formula  symmetry  theory  average electron effective mass [m_0]
C₄H₅ClN₂O₄  P2₁/c  r2SCAN+rVV10  9.50
Li3 Mn2 S6 U1  C2/m  r2SCAN  14.00
P1 Pb1 Rb1 S4  P2₁2₁2₁  r2SCAN+rVV10  0.84
Ag1 Cu2 F8 La1  I4̄  r2SCAN  8.40
Ba6 F26 Mg7  Immm  r2SCAN  0.53
Ba3 Bi2 O6  I4/mmm  r2SCAN  0.63
In2 Mg1 Se4  I4̄2m  r2SCAN+rVV10  0.17
Br6 Cs1 Cu1 Se1  C2  r2SCAN+rVV10  4.90
Na4 O8 Pt1 Sc3  C2/m  r2SCAN  2.70
Ba2 F2 O2  C2/m  r2SCAN  1.30
Cs4IO5  I4  r2SCAN+rVV10  1.20
Co2 O5 Sr2  P4/mmm  r2SCAN+U  0.79
As1 Cd1 O6 Sb1  P3̄1c  r2SCAN  0.28
Cd1 K2 Pu1 S4  P2/m  r2SCAN+rVV10  4.30
RbTiSe2S  P-1  r2SCAN+rVV10  1.80
Cd1 Cl5 Cs1 Zn1  C2/c  r2SCAN+rVV10  0.47